First-principles data

Task: estimate the DFT (LDA) result for Cu3AsSe4 [P-43m] (pressure: 0.5 GPa).
Answer: min. optical phonon freq. at Γ (imag. as negative) 52.29 cm-1